Computed values

We ran r2SCAN meta-GGA on a Zn atom (bonded to 5 O; 2.51 Å from the defect) at interstitial H (charge +1; as a hydroxyl; nearest metals Zn at 2.4 Å, Zn at 2.5 Å, Zn at 2.6 Å, Ga at 2.6 Å and In at 2.6 Å) in melt-quenched amorphous InGaZnO<sub>4</sub> (quench rate 270 K/ps) (remark: such values missed their lab check; a learned potential made the glass) and found that its quadrupole coupling C_Q of ⁶⁷Zn is 14.8 MHz and its field-gradient asymmetry η is 0.87.